DFT results

## La2IrGe2 (C2/m), (20-1) surface
r2SCAN results
ΔE_H* (r2SCAN): -0.487 eV
ΔE_CO* (r2SCAN): -1.75 eV
r²SCAN adsorption energy difference ΔE_H − ΔE_CO: 1.26 eV